Simulation summary

orthorhombic NbWMo4(100) slab in Cmm2, 9.5 Å film | DFT (PBEsol) | work function Φ 4.13 eV
Ca2Mg2Cu, (11-20) film, about 8 Å thick (on the ordered crystal's own axes), with Ba for the outermost Ca | AM05 | work function Φ 1.42 eV
monoclinic LaPtGeSi(110) slab in P21/m, 9.0 Å film | DFT (PBEsol) | work function Φ 3.66 eV
orthorhombic Zr6NbRh5(001) slab in Immm, 13.7 Å film | r2SCAN meta-GGA | work function Φ 4.05 eV
rhombohedral SrTiSb2(11-20) slab in R-3m, 6.2 Å film | HSEsol (remark: doubtful: this k-mesh is coarse for a metal) | work function Φ 3.61 eV
CuSn2, (001) film, about 12 Å thick, with Sb for the outermost Sn | HSE06 hybrid DFT (remark: doubtful) | work function Φ 4.56 eV
tetragonal ZrCo2P2(100) slab in I4/mmm, 5.5 Å film | DFT (PBEsol) | work function Φ 4.57 eV
Pd6InBi2, (10-10) thin film, about 13 Å thick (on the ordered crystal's own axes), with Ag for the outermost Pd | HSE06 hybrid DFT | work function Φ 4.21 eV
tetragonal Ru2RhNi2Al5(110) slab in P4mm, 6.3 Å film | r2SCAN meta-GGA | work function Φ 4.80 eV
monoclinic NiAu2(001) slab in C2/m, 20.1 Å film | DFT-LDA | work function Φ 5.03 eV
orthorhombic MoCr(010) slab in Cmmm, 6.4 Å film | optB86b-vdW | work function Φ 4.88 eV
Y6SbTe3S2 in C2/m, (010) surface, 6.2 Å film | r2SCAN+rVV10 | work function Φ 2.69 eV
V3W3Ge2 in R32, (10-10) surface, 5.9 Å film | HSE06 hybrid DFT | work function Φ 4.22 eV
Ag5In2Sn2 in P-1, (010) surface, 20.3 Å film | DFT (PBEsol) | work function Φ 4.14 eV
monoclinic Nb2Te3(010) slab in C2/m, 7.3 Å film | r2SCAN meta-GGA | work function Φ 4.64 eV
tetragonal Rh4PdAl5(110) slab in P4/mmm, 6.3 Å film | r2SCAN meta-GGA | work function Φ 4.81 eV
tetragonal ZrTiPd(110) slab in P4/mmm, 9.0 Å film | HSE06 hybrid DFT | work function Φ 3.73 eV
Fe2NiGa in I4/mmm, (100) surface, 5.2 Å film | BEEF-vdW | work function Φ 4.63 eV
rhombohedral Co2ZnSn4(10-11) slab in R-3m, 7.2 Å film | HSE06 hybrid DFT | work function Φ 4.53 eV
tetragonal Hf2Pd3Ag(110) slab in P4mm, 9.7 Å film | HSE06 hybrid DFT | work function Φ 4.20 eV
tetragonal RhPt4Al5(110) slab in P4/m, 19.1 Å film | r2SCAN meta-GGA | work function Φ 4.46 eV
rhombohedral CaCu2Al(11-20) slab in R3m, 10.4 Å film | HSE06 hybrid DFT | work function Φ 3.70 eV
tetragonal Fr2WOCl5(100) slab in I4mm, 7.1 Å film | r2SCAN meta-GGA | work function Φ 4.43 eV
tetragonal YScAuAg(110) slab in P4mm, 4.9 Å film | r2SCAN meta-GGA | work function Φ 3.43 eV
tetragonal RuRh4Al5(110) slab in P4/mmm, 4.2 Å film | r2SCAN+SOC | work function Φ 4.80 eV
RhAs in Pnma, (100) surface, 8.4 Å film | r2SCAN meta-GGA | work function Φ 4.91 eV
LiNi2Si, (110) thin film, about 10 Å thick, with Cu for the outermost Li | r2SCAN meta-GGA | work function Φ 5.01 eV
monoclinic Ca3Zn2Si4(110) slab in C2/m, 7.7 Å film | r2SCAN+D4 | work function Φ 3.52 eV
tetragonal VFeGa(110) slab in I4mm, 18.1 Å film | HSE06 hybrid DFT | work function Φ 4.61 eV
Fe2Co3, (0001) film, about 10 Å thick ({111} on the underlying cubic axes) | HSE06 hybrid DFT (remark: not the ground state; doubtful) | work function Φ 4.77 eV
rhombohedral SrNiCu2(11-20) slab in R3m, 6.2 Å film | HSE06 hybrid DFT | work function Φ 3.31 eV
orthorhombic FeCo5Al6(010) slab in Cmmm, 6.0 Å film | r2SCAN+rVV10 | work function Φ 4.83 eV